DFT results

Formula; Space group; System; Method; Remark; Result
α-quartz SiO2; P3221; N on O's site next to interstitial Cu, charge -1, spin 1/2, about C1 symmetry, nucleus: Si with 4 O at 1.65 to 1.74 Å and 1 Cu at 2.31 Å, 2.31 Å from the atom with the most spin; r²SCAN on HSE06 geometries; "this charge is never the stable one; the isotropic part lacks core polarization"; "Fermi-contact hyperfine coupling a for silicon-29 -348 MHz; A_dip(²⁹Si) (A∥ = A_iso + 2A_dip) -23.2 MHz"
the reaction CH3CH2OH* + Cl* → CH3CH2O* + HCl* on Rh(111) precovered with 6.0 Cl per nm²; -; 1.01 nm² cell; rev-vdW-DF2; this method missed its lab check on clean surfaces' barriers; "energy barrier measured from the isolated adsorbed reactants 1.62 eV; reverse Ea relative to isolated adsorbed products 0.60 eV; transition-state energy relative to that on the clean surface, both referenced to the gas phase 0.37 eV"
α-Al2O3(0001), hydroxylated, 15.3 bridging OH groups/nm²; -; reaction O-H* + Hf(OtBu)4 → O-Hf(OtBu)3* + tBuOH (first ligand exchange), 1.37 nm² slab cell; ωB97M-V//r²SCAN+rVV10; r2SCAN+rVV10 missed its lab check on barriers; overall energy barrier including desorption (largest rise from any state to a later one) 0.54 eV
Si(111) with a full layer of H, one on each top Si atom; -; etch step (*Si)3SiF + HF(g) + H2O(g) → (*Si)2SiF2 + *SiH + H2O(g) (HF breaking the Si-Si back bond, with H2O as the proton's relay), lateral cell area of 1.15 nm²; HSE06-D3(BJ)//r²SCAN+rVV10; "r2SCAN+rVV10 missed its lab check on barriers; a lower path may exist; other bonds change too"; "energy barrier from the adsorbed state 2.16 eV; energy of the transition state relative to the isolated reactants 1.40 eV; reverse barrier from the adsorbed products 2.01 eV"
a-InGaZnO4 model prepared by cooling at 3 K/ps; -; In atom (bonded to 6 O at 2.09 to 2.55 Å), sample 7, generated by quenching, no defect introduced; DFT-r2SCAN; "such values missed their lab check, which had only other elements; a learned potential made the glass"; "¹¹⁵In quadrupolar coupling constant C_Q 269 MHz; EFG asymmetry parameter η 0.30"
C; Fd-3m, no. 227; C_i–C_i, charge +1, C2h symmetry, local vibrational mode: the 3rd highest of 5 found about its light atoms, shared by the defect's C and C; RPBE at r²SCAN's lattice; the defect has a further local mode, which wasn't calculated; harmonic vibrational frequency 1745 cm^-1
amorphous HfO2 with 6.7 OH per nm²; -; (ethylcyclopentadienyl)(pyrrolyl)ruthenium adsorbed, 1.19 nm² cell, gas at 10 Pa; transition-state theory on rev-vdW-DF2//r²SCAN+rVV10; "not checked against measurements; one patch of a glass that a learned potential made"; log10 of the equilibrium fractional coverage by the intact molecule at 250 °C, ignoring reactions -0.4
TiN(111), with a full layer of NH in the places of the next N; -; reaction N-H* + TiCl4 → N-TiCl3* + HCl (first ligand exchange), 0.93 nm² slab cell; transition-state theory on rev-vdW-DF2//r²SCAN+rVV10; "r2SCAN+rVV10 missed its lab check on barriers; a higher saddle may lie on the way; a lower path may exist"; base-10 logarithm of the rate constant (s⁻¹) at 400 °C, with the adsorbed state as the initial state 6.5
clean W(110); -; full inhibitor layer of pentanenitrile (bound by BuCN → C5H8N* + ½ H2), 1.48 nm² surface unit cell, packing density 2.7 molecules/nm²; rev-vdW-DF2//r²SCAN+rVV10; r2SCAN+rVV10 missed its lab check on layers' densities and losses; "average reaction energy per molecule -2.94 eV; reaction energy of putting back the most weakly held molecule -2.50 eV"
gaseous InMe(hfac); -; name: (hexafluoroacetylacetonato)(methyl)indium; binary-encounter-Bethe (BEB) theory on Hartree-Fock orbitals with an ωB97M-V threshold; not checked against measurements; "total cross section for ionization by electron impact at 50 eV 17.5 Å²; total cross section for ionization by electron impact at 70 eV 20.3 Å²; total cross section for ionization by electron impact at 100 eV 21.3 Å²; total cross section for ionization by electron impact at 200 eV 19.0 Å²; total cross section for ionization by electron impact at 500 eV 12.3 Å²; total cross section for ionization by electron impact at 1000 eV 7.81 Å²"
[SnCl4(OH)2]2− in water; -; octahedral coordination, spin singlet; ωB97M-V/SMD//B3LYP-D4 with no outer waters; -; "energy of the highest occupied molecular orbital -9.598 eV; lowest virtual orbital energy εL (possibly a diffuse state) 0.177 eV; continuum-model energy of solvation -723.9 kJ mol⁻¹; electric dipole moment with respect to the center of mass 1.88 D"
YRuSi; Pnma; r2SCAN structure, axes b < a < c; DFT-r2SCAN; -; "ballistic-limit conductance per cross-sectional area, current crossing the (001) plane 0.439 ×10¹⁵ S/m²; ballistic-limit conductance per cross-sectional area, current crossing the (100) plane 0.309 ×10¹⁵ S/m²; ballistic-limit conductance per cross-sectional area, current crossing the (010) plane 0.562 ×10¹⁵ S/m²; ballistic-limit conductance per cross-sectional area, current crossing the (110) plane 0.504 ×10¹⁵ S/m²; ballistic-limit conductance per cross-sectional area, current crossing the (101) plane 0.379 ×10¹⁵ S/m²; ballistic-limit conductance per cross-sectional area, current crossing the (011) plane 0.537 ×10¹⁵ S/m²"